Simulation summary

Compound; Space group; Case; Theory; Remark; Bond length H-O (at the defect) [Å]; Distance H···O (to the nearest acceptor that the defect's H faces) [Å]
HfO4Zr; Pc, No. 7; La_Zr-H_i associate, polar o-phase, Hf/Zr on alternating (001) planes, q = 0, defect point group C1; PBEsol at r²SCAN's lattice; -; 0.991; 1.85
O4SiZr; I4_1/amd, No. 141; Al_Si-H_i associate, C1 geometry, q = 0; PBEsol at r²SCAN's lattice; -; 1.007; 1.864
tetragonal O3SrTi; I4/mcm, No. 140; Na_Sr-H_i associate, q = 0, point group C1, approximately Cs; HSE06 at r²SCAN's lattice; the perfect host has unstable modes in r2SCAN; 0.960; 2.238